Simulation summary

PbAuF5 (space group C2/c), 197Au Mössbauer spectrum; r²SCAN+rVV10; quadrupole splitting ΔE_Q of Au -1.51 mm/s; main component V_zz of the EFG tensor at Au -13.8 ×10²¹ V/m²; electric field gradient asymmetry η at the gold nucleus 0.42